Ag2SiAs2 (I-42d, No. 122) by r²SCAN → silver electric field gradient (Vzz) 13.2 ×10²¹ V/m², Ag quadrupolar asymmetry parameter ηQ 0.09, silicon electric field gradient (Vzz) 1.66 ×10²¹ V/m², Si quadrupolar asymmetry parameter ηQ 0.00, arsenic electric field gradient (Vzz) -8.40 ×10²¹ V/m², As quadrupolar asymmetry parameter ηQ 0.89
IrCu2Cs2O6 (R-3m, No. 166) by r²SCAN → theoretical band gap Eg 0.00 eV
Bi2Li8Po (Immm, No. 71) by r²SCAN shifted to the HSE06 gap with spin–orbit coupling → static index of refraction (electronic only) 3.05, high-frequency dielectric constant ε∞ 9.31, n at 589 nm 3.63, birefringence Δn at long wavelengths 0.134, birefringence at 589 nm 0.068, photon energy at which the direct absorption coefficient reaches 1 μm⁻¹ 0.95 eV
GaCo6V (P4/mmm, No. 123) by r²SCAN → atomic volume 11.3 A^3/atom
NiCoGd3 (C2/m, No. 12) by r²SCAN → ε′(633 nm) -1.1, ε2 at 633 nm 18
AuCs3S2 (R-3c, No. 167) by r²SCAN+rVV10 → density of states effective mass for electrons 0.61 m_0, NC (300 K) 1.2e+19 cm⁻³, energy distance from the lowest conduction band to the next 0.63 eV, hole mass 2.6 m_0, effective hole mass for density of states calculations 3.7 m_0, effective density of states at the valence band edge at room temperature 1.8e+20 cm⁻³
Ga6ScY2 (P6/mmm, No. 191) by r²SCAN → gallium electric field gradient (Vzz) -1.70 ×10²¹ V/m², Ga quadrupolar asymmetry parameter ηQ 0.37, Ga quadrupolar coupling constant CQ (absolute value) 7.04 MHz, position of the highest-frequency peak in the gallium NQR spectrum 3.60 MHz
MoTbO4F (P21/c, No. 14) by r²SCAN → B/G ratio 2.30, longitudinal sound velocity 5.05 km/s, speed of sound (transverse waves) 2.65 km/s, vm 2.97 km/s, T_Debye 366 K, theoretical minimum κL 0.99 W m⁻¹ K⁻¹
ScAcTl2Te4 (P2/m, No. 10) by r²SCAN+rVV10 → enthalpy of formation -1.16 eV atom⁻¹
CoYB2 (Pnma, No. 62) by r²SCAN → enthalpy of formation -0.49 eV atom⁻¹
Sn2Pt4SrBa (P-6m2, No. 187) by r²SCAN → N_5d(EF) of Ba in states/(eV·Ba atom) 0.31, N_4d(EF) of Sr in states/(eV·Sr atom) 0.24, N_5d(EF) of Pt in states/(eV·Pt atom) 0.26, N_5s(EF) of Sn in states/(eV·Sn atom) 0.041, N_5p(EF) of Sn in states/(eV·Sn atom) 0.58
Cu4YSrBaO8 (Amm2, No. 38) by r²SCAN → barium electric field gradient (Vzz) 10.9 ×10²¹ V/m², Ba quadrupolar asymmetry parameter ηQ 0.50, Ba quadrupolar coupling constant CQ (absolute value) 62.3 MHz, position of the highest-frequency peak in the barium NQR spectrum 32.4 MHz, strontium electric field gradient (Vzz) 4.64 ×10²¹ V/m², Sr quadrupolar asymmetry parameter ηQ 0.62